Calculated properties

AuSbTe (space group P213)
functional: r²SCAN
ΔEf: -0.06 eV per atom

CuAl (space group Pnma)
functional: r²SCAN
ΔEf: -0.21 eV per atom
observed: CuAl (η2, C2/m): formation enthalpy = -39.9 kJ/mol

Sc15VRu8Pt8 (space group F-43m), no spin
functional: r²SCAN
ΔEf: -0.96 eV per atom

HgMnTe3O12 (space group P21/c)
functional: r2SCAN+U
ΔEf: -1.12 eV per atom

Zr4AlPb2N2 (space group P63/mmc)
functional: r²SCAN
ΔEf: -0.99 eV per atom

Ca3Ni2Ge2Se3 (space group I4/mmm)
functional: r2SCAN+rVV10
ΔEf: -1.24 eV per atom

Si7C6 (space group P-4m2)
functional: r²SCAN
ΔEf: -0.21 eV per atom

LuZrBe2Si2 (space group P-3m1)
functional: r²SCAN
ΔEf: -0.72 eV per atom

Ge3F8 (space group P21/c)
functional: HSE06
ΔEf: -2.30 eV per atom

Li17MnN6 (space group Pmm2)
functional: r²SCAN
ΔEf: -0.40 eV per atom

B2O3 (space group Pbcn)
functional: PBE0
ΔEf: -2.45 eV per atom
observed: B2O3 (hexagonal, P3121): formation enthalpy = -1273.5 kJ/mol, or -2.6398 eV/atom (298 K)

CsNb3O8 (space group C2/m)
functional: HSE06
ΔEf: -2.70 eV per atom

LiInN (space group P-3m1)
functional: r²SCAN
ΔEf: -0.35 eV per atom

RaBaCuScO3Te (space group P4/nmm)
functional: r2SCAN+rVV10
ΔEf: -2.58 eV per atom

RbAg2VS4 (space group Ama2)
functional: r2SCAN+rVV10
ΔEf: -0.79 eV per atom

HfTaN3 (space group R3c)
functional: r²SCAN
ΔEf: -1.52 eV per atom